Computed values

compound	symmetry	system	method	(V − V0)/V0 [%]
La2ScTiO6 (lanthanum scandium titanium oxide)	P4/mmm	under 2 GPa pressure	GGA-PBE	-1.171
InB5N6	P-62m	under 4 GPa pressure	r2SCAN+D3(BJ)	-8.006
HgCuAs (mercury copper arsenide)	P4/nmm	under 3 GPa pressure	GGA-PBE	-3.855
ordered In0.5Sc0.5N	P3m1	under 12 GPa pressure	GGA-PBEsol	-11.69
Ta3Re7	P3m1	at 2 GPa	GGA-PBEsol	-0.622
RbPbI2Br	P4/mmm	under 1 GPa pressure	GGA-PBE	-5.348
MgTe (magnesium telluride)	P63/mmc	under 4 GPa pressure	DFT-LDA	-7.826
AlBN2	P-3m1	under 3 GPa pressure	PBE+D3(BJ)	-8.497
ZrSiC2	R3m	under 2.5 GPa pressure	GGA-PBEsol	-1.455
GeSi3O8	P3	at 3 GPa	r²SCAN	-6.776
Ga8Se7S	P3m1	at 1 GPa	PBE+D3(BJ)	-2.994
TiCrP (titanium chromium phosphide)	P-62m	under 5 GPa pressure	r²SCAN	-2.172
4H-SiC	P63mc	at 10 GPa	GGA-PBE	-4.226
Sr2TaSnO6	P4/mmm	at 3 GPa	GGA-PBE	-2.340
InGa3Sb4	R3m	at 2 GPa	GGA-PBE	-4.229
Si3GeSn2	I-4m2	under 3 GPa pressure	GGA-PBEsol	-4.005
chalcopyrite copper gallium diselenide	-	under 2 GPa pressure	GGA-PBEsol	-2.561
ScP2S4I	P4/mmm	at 3 GPa	r²SCAN	-5.119
rutile GeO2	P42/mnm	at 15 GPa	GGA-PBEsol	-5.565
rhombohedral Sb	R-3m	at 6 GPa	GGA-PBE	-11.85
ordered Hf0.5Zr0.25Ti0.25O2	P-4m2	under 6 GPa pressure	GGA-PBE	-3.309
Rb4CuPBr3	P-6m2	at 0.5 GPa	GGA-PBE	-3.827
Sr2BiTaO6	P4/mmm	at 6 GPa	GGA-PBE	-4.551
SnZn3O4 (tin zinc oxide)	P3m1	under 8 GPa pressure	GGA-PBEsol	-6.436
ordered BaZr0.5Ti0.5Se3	P-3m1	under 1.5 GPa pressure	GGA-PBEsol	-3.106
ordered Ga0.5Al0.5As	P3m1	under 0.5 GPa pressure	GGA-PBE	-0.768
TiWN2	R-3m	at 8 GPa	GGA-PBEsol	-2.199
Al2PSb	R3m	at 2 GPa	r²SCAN	-2.729
Ni7Ge2Si2	P3m1	under 4 GPa pressure	GGA-PBEsol	-1.970
GeMo3C3Sn	P3m1	under 5 GPa pressure	GGA-PBE	-4.078
Li2Cd2NAs	R3m	under 5 GPa pressure	GGA-PBEsol	-6.293
CdSnMgO3 (cadmium tin magnesium oxide)	P4mm	under 4 GPa pressure	PBE+D3(BJ)	-5.786